Simulation summary

1. the reaction CH3OH* → CH2OH* + H* on Ru(0001) precovered with 1.9 (MeCp) per nm², 1.59 nm² cell: harmonic transition-state theory on optB88-vdW//rev-vdW-DF2 (remark: the same calculation in rev-vdW-DF2 missed its lab check on clean surfaces' barriers; any barrier to entering the layer is left out) log10 of the reactive uptake coefficient at 300 °C, excluding site blocking by the layer -4.2
2. CH3OH* → CH2OH* + H* on Rh(211) precovered with 5.6 Cl/nm², 1.07 nm² surface supercell: harmonic transition-state theory on optB88-vdW//rev-vdW-DF2 (remark: the same calculation in rev-vdW-DF2 missed its lab check on clean surfaces' barriers; the barrier may be too high, as the path starts above the reactants' lowest state; any barrier to entering the layer is left out) log10 of the reactive uptake coefficient at 300 °C, excluding site blocking by the layer -3.6
3. reaction Ni(tmeda)Cl2* → NiCl2* + tmeda* on Al/Ni-terminated NiAl(110) precovered with 21.9 Ni per nm², 1.64 nm² cell, tmeda: tetramethylethylenediamine: harmonic transition-state theory on r2SCAN+rVV10//rev-vdW-DF2 (remark: the same calculation in rev-vdW-DF2 missed its lab check on clean surfaces' barriers; may include the slab's own magnetism; the path may rise further; only an estimate, as no saddle converged; may be too fast, as any rise to the separated fragments isn't counted; may be bound too weakly, as this method favours another spin) common logarithm of the reaction probability per molecule striking the surface from the gas at 300 °C 0.0
4. the reaction Mo(PF3)6* → Mo(PF3)5* + PF3* on Mo(110): harmonic transition-state theory on rev-vdW-DF2 (remark: this method missed its lab check on barriers; only an estimate, as no saddle converged; a reactant or product has no intact minimum; further bonds break past the saddle) common logarithm of the reaction probability per molecule striking the surface from the gas at 300 °C -10.7
5. AlCl3* → AlCl2* + Cl* on I-precovered Al/Sc-terminated Al3Sc(111) (5.2 I/nm²), 1.16 nm² surface supercell: harmonic transition-state theory on rev-vdW-DF2 (remark: this method missed its lab check on clean surfaces' barriers; the saddle has no imaginary mode on a rigid slab; the layer rearranges into a higher form than its reference, and a lower one may exist; any barrier to entering the layer is left out; may be too fast, as any rise to the separated fragments isn't counted) log10 of the reactive uptake coefficient at 300 °C, excluding site blocking by the layer 0.0
6. RuO4* → RuO3* + O* on Ru/Si-terminated RuSi(110) (CsCl-type) with 6.2 Cl per nm² already adsorbed, 0.97 nm² surface supercell: harmonic transition-state theory on rev-vdW-DF2 (remark: this method missed its lab check on clean surfaces' barriers; the saddle has no imaginary mode on a rigid slab; the surface itself rearranges; the layer rearranges into a higher form than its reference, and a lower one may exist; the search may have missed a lower arrangement of the layer; may be too fast, as any rise to the separated fragments isn't counted) log10 of the reactive uptake coefficient at 300 °C, excluding site blocking by the layer 0.0
7. SiH3N(CH3)2* dissociation into SiH2N(CH3)2* and H* on the Si-terminated (112) surface of tetragonal MoSi2 with 6.5 preadsorbed Br atoms per nm², 1.24 nm² surface supercell: harmonic transition-state theory on optB88-vdW//rev-vdW-DF2 (remark: the same calculation in rev-vdW-DF2 missed its lab check on clean surfaces' barriers; the layer has a lower arrangement that the search missed; the surface itself rearranges; may be too fast, as any rise to the separated fragments isn't counted) log10 of the reactive uptake coefficient at 300 °C, excluding site blocking by the layer -9.4
8. reaction RuH2(PF3)4* → RuH2(PF3)3* + PF3* on Al-terminated RuAl(100) precovered with 4.3 C2H5 per nm², 1.61 nm² surface supercell: harmonic transition-state theory on rev-vdW-DF2 (remark: this method missed its lab check on clean surfaces' barriers; the barrier may be too high, as the path starts above the reactants' lowest state; may be too fast, as any rise to the separated fragments isn't counted) log10 of the reactive uptake coefficient at 300 °C, excluding site blocking by the layer -14.3
9. the reaction I2* → 2 I* on Ni/Si-terminated NiSi(111) precovered with 13.0 O per nm², 1.16 nm² cell: harmonic transition-state theory on optB88-vdW//rev-vdW-DF2 (remark: the same calculation in rev-vdW-DF2 missed its lab check on clean surfaces' barriers; the layer has a lower arrangement that the search missed; the surface itself rearranges; counts from the reactant's rearranged layer; the top may be too high, as its layer is in a higher form than the reactant's; may include a further rebuilding of the surface; any barrier to entering the layer is left out; only an estimate, as no saddle converged) log10 of the reactive uptake coefficient at 300 °C, excluding site blocking by the layer -0.2
10. reaction CO* → C* + O* on Si-terminated tetragonal WSi2(112) precovered with 9.6 CO per nm², 1.24 nm² surface supercell: harmonic transition-state theory on rev-vdW-DF2 (remark: this method missed its lab check on clean surfaces' barriers; the layer has a lower arrangement that the search missed; the surface itself rearranges; the search may have missed a lower arrangement of the layer; may include a further rebuilding of the surface; the layer is metastable) log10 of the reactive uptake coefficient at 300 °C, excluding site blocking by the layer -8.9
11. SiH3N(CH3)2* → SiH2N(CH3)2* + H* on Cl-precovered Co/Si-terminated CoSi(100) (8.5 Cl/nm²), 1.17 nm² surface supercell: harmonic transition-state theory on rev-vdW-DF2 (remark: this method missed its lab check on clean surfaces' barriers; the surface itself rearranges; the layer rearranges into a higher form than its reference, and a lower one may exist; any barrier to entering the layer is left out; may be too fast, as any rise to the separated fragments isn't counted) log10 of the reactive uptake coefficient at 300 °C, excluding site blocking by the layer -7.6
12. reaction CoCp(CO)2* → Co(cyclo[CCHCHCHCH])(CO)2* + H* on Si-terminated CoSi2(111) precovered with 2.0 (Cp) per nm², 1.49 nm² surface supercell: harmonic transition-state theory on RPBE//rev-vdW-DF2 (remark: the layer rearranges into a higher form than its reference, and a lower one may exist; the search may have missed a lower arrangement of the layer; may be too fast, as any rise to the separated fragments isn't counted) log10 of the reactive uptake coefficient at 300 °C, excluding site blocking by the layer -19.0
13. the reaction IrCl(CO)3* → IrCl(CO)2* + CO* on Si-terminated IrSi(011) (axes b < a < c) precovered with 7.6 Si per nm², 1.57 nm² cell: harmonic transition-state theory on optB88-vdW//rev-vdW-DF2 (remark: the same calculation in rev-vdW-DF2 missed its lab check on clean surfaces' barriers; only an estimate, as no saddle converged; may be too fast, as any rise to the separated fragments isn't counted) common logarithm of the reaction probability per molecule striking the surface from the gas at 300 °C 0.0
14. SiHCl3* → SiCl3* + H* over Si-terminated TaSi2(10-12) in the presence of 7.9 CH3O per nm², 1.53 nm² surface supercell: harmonic transition-state theory on rev-vdW-DF2 (remark: this method missed its lab check on clean surfaces' barriers; the layer has a lower arrangement that the search missed; the surface itself rearranges; counts from the reactant's rearranged layer; the search may have missed a lower arrangement of the layer; may include a further rebuilding of the surface; the barrier may be too low, as DFT didn't follow the whole path; may be too fast, as any rise to the separated fragments isn't counted) log10 of the reactive uptake coefficient at 300 °C, excluding site blocking by the layer -3.4
15. elementary step HCOOH* → CHOH* + O* on CO-covered Ir(111) with 7.8 preadsorbed CO per nm², 1.03 nm² surface supercell: harmonic transition-state theory on RPBE//rev-vdW-DF2 (remark: the barrier may be too high, as the path starts above the reactants' lowest state; the layer rearranges into a higher form than its reference, and a lower one may exist) log10 of the reactive uptake coefficient at 300 °C, excluding site blocking by the layer -26.1
16. reaction Ni(CH2CHCH2)2* → Ni(CH2CHCH2)* + CH2CHCH2* on Ni-terminated δ-Ni2Si(100) (axes b < a < c) precovered with 5.7 Cl per nm², 1.05 nm² surface supercell: harmonic transition-state theory on RPBE//rev-vdW-DF2 (remark: the saddle has no imaginary mode on a rigid slab; close to its periodic image, so may depend on the cell's size; may be too fast, as any rise to the separated fragments isn't counted) log10 of the reactive uptake coefficient at 300 °C, excluding site blocking by the layer -18.0
17. the reaction SiH3N(CH3)2* → SiH2N(CH3)2* + H* on Si-terminated C54-TiSi2(111) precovered with 10.3 Cl per nm², 1.36 nm² cell: harmonic transition-state theory on r2SCAN+rVV10//rev-vdW-DF2 (remark: the same calculation in rev-vdW-DF2 missed its lab check on clean surfaces' barriers; the layer has a lower arrangement that the search missed; the surface itself rearranges; counts from the reactant's rearranged layer; the top may be too high, as its layer is in a higher form than the reactant's; may include a further rebuilding of the surface; may be too fast, as any rise to the separated fragments isn't counted) log10 of the reactive uptake coefficient at 300 °C, excluding site blocking by the layer -14.7
18. the reaction SiH3N(CH3)2* → N(CH3)2* + SiH3* on Si-terminated NbSi2(10-12) precovered with 13.7 Si per nm², 1.53 nm² cell: harmonic transition-state theory on r2SCAN+rVV10//rev-vdW-DF2 (remark: the same calculation in rev-vdW-DF2 missed its lab check on clean surfaces' barriers; the layer has a lower arrangement that the search missed; the surface itself rearranges) common logarithm of the reaction probability per molecule striking the surface from the gas at 300 °C -1.2